| Compound | Space group | System | Method | Remark | Result |
|---|---|---|---|---|---|
| cubic Lu₂O₃ | - | Zr substitutional on Lu (Zr(Lu)), Wyck. 8a, frac. coords. 0 0 0 | r²SCAN with HSE06 band edges | further charges may be stable | transition level above valence band (+1/0) 4.38 eV; transition level below conduction band (+1/0) 0.98 eV |
| InBiSe₃ | R3m | self-localized hole | r²SCAN+rVV10 | no self-trapped carrier was found | trapping energy 0.00 eV |
| Ag2MgSnS4 | P-42m | Li on Mg's site | r²SCAN with HSE06 band edges | - | unpaired electrons (charge 0) 1; unpaired electrons (charge -1) 0.00 |
| half-Heusler NiScSb | - | H interstitial (Hᵢ), at the chemical potential limit most favorable to the defect | r²SCAN with HSE06 band edges | further charges may be stable | formation energy with Fermi level in mid gap 1.70 eV |
| Y₆TeO₁₂ | R-3 | Y vacancy (V(Y)) diffusion, ion charge: 3, path: the easiest | HSE06 on a learned potential's paths | - | migration barrier 2.76 eV |
| CaSnB₂O₆ | R-3 | Li substitutional on Ca (Li(Ca)), at the chemical potential limit most favorable to the defect | r²SCAN with HSE06 band edges | further charges may be stable | formation energy with Fermi level at valence band top (charge 0) 2.09 eV; formation energy with Fermi level at valence band top (charge -1) 3.62 eV |
| TiPr₃Sb₅ | P6₃/mcm | (10-10) surface plane, Pr-terminated, with Sb beneath | r²SCAN+rVV10 | - | work function 3.53 eV |
| Li₂CN₂ | I4/mmm | P substitutional on N (P(N)), at the chemical potential limit most favorable to the defect | r²SCAN with HSE06 band edges | - | formation energy with Fermi level at valence band top (charge +1) 1.09 eV; formation energy with Fermi level at valence band top (charge 0) 2.21 eV |
| ordered CuInSe₀.₅S₁.₅ | C2 | Se-site vacancy (V(Se)), at the chemical potential limit most favorable to the defect | r²SCAN with HSE06 band edges | further charges may be stable | formation energy with Fermi level in mid gap 1.06 eV |
| ZnMg₈N₆ | P6₃/mcm | (10-10) surface plane, Mg₃N₂-terminated, with Mg₂ZnN₂ beneath | DFT-r2SCAN | - | filled surface states above valence top 0.28 eV; empty surface states below conduction bottom 0.23 eV; tensile surface stress averaged over directions 1.2 N/m |
| tetragonal Pt₂Si | - | (1 0 1) surface plane, Pt-terminated, with Si beneath | DFT-r2SCAN | - | outer atoms move out from slab middle (Pt) -0.25 Å |
| alpha-quartz SiO2 | P3221 | Mg on Si's site next to S on O's site | DFT-HSE06 | Mg_Si–S_O(+1) may not be converged | metastable transition level above valence band (+2/+1) 2.61 eV; metastable transition level below conduction band (+2/+1) 5.17 eV; metastable transition level above valence band (+1/0) 2.61 eV; metastable transition level below conduction band (+1/0) 5.17 eV |